First-principles data

formula & space group & case & method & remark & result \\
\hline
Os$_2$Al$_3$ & No. 139 & stoichiometric composition & RPBE + transition-state theory with r²SCAN vibrations & the same calculation in r2SCAN missed its lab check on diffusion in compounds; a lower path may exist; uses lower magnetic states in which it wasn't relaxed & E$_a$ of Os net-transport diffusivity (not tracer) at 300 °C, ∥ c 5.40 eV; lg D of Os parallel to c at 100 °C, mass-transport diffusivity rather than tracer diffusivity, D in cm² s⁻¹ -73.2; lg D of Os parallel to c at 300 °C, mass-transport diffusivity rather than tracer diffusivity, D in cm² s⁻¹ -48.0; lg D of Os parallel to c at 400 °C, mass-transport diffusivity rather than tracer diffusivity, D in cm² s⁻¹ -40.9 \\
OsAl & No. 221 & stoichiometric composition & RPBE + transition-state theory with r²SCAN vibrations & the same calculation in r2SCAN missed its lab check on diffusion in compounds; uses lower magnetic states in which it wasn't relaxed; a lower path may exist & -d ln D/d(1/k$_{BT}$) at 300 °C, D being the net-transport (not tracer) diffusivity of Os 4.06 eV; log₁₀ of the Os diffusivity for net mass transport (not the tracer diffusivity) in cm²/s at 100 °C -56.3; log₁₀ of the Os diffusivity for net mass transport (not the tracer diffusivity) in cm²/s at 300 °C -37.2; log₁₀ of the Os diffusivity for net mass transport (not the tracer diffusivity) in cm²/s at 400 °C -31.9 \\